[strained cells' stresses (r²SCAN)] Ba2AuP (Fm-3m), temperature: 600, bands: hse06, carriers: electrons, doping: 19: longitudinal elastic stiffness given to AMSET = 72 GPa
[strained cells' stresses (r²SCAN+rVV10)] NaBaHgBi (F-43m), temperature: 300, bands: hse06, carriers: holes, doping: 19: longitudinal elastic stiffness given to AMSET = 43 GPa
[strained cells' stresses (r²SCAN+rVV10)] NaCl-type SrTe: longitudinal elastic stiffness given to AMSET = 68 GPa
[strained cells' stresses (r²SCAN+rVV10)] BiHgNaSr (P4/nmm): longitudinal elastic stiffness given to AMSET = 57 GPa
[strained cells' stresses (r²SCAN+rVV10)] CaSe2Tl2 (R-3m), temperature: 600, bands: hse06, carriers: electrons, doping: 19: longitudinal elastic stiffness given to AMSET = 50 GPa
[strained cells' stresses (r²SCAN)] BaN2Zn2 (I41/amd), temperature: 600, bands: hse06, carriers: holes, doping: 19: longitudinal elastic stiffness given to AMSET = 102 GPa
[strained cells' stresses (r²SCAN)] BiSbZn (P41212), temperature: 600, bands: hse06, carriers: electrons, doping: 19: longitudinal elastic stiffness given to AMSET = 65 GPa
[strained cells' stresses (r²SCAN)] AlGaNa2Sn4 (P21), temperature: 900, bands: hse06, carriers: electrons, doping: 19: longitudinal elastic stiffness given to AMSET = 76 GPa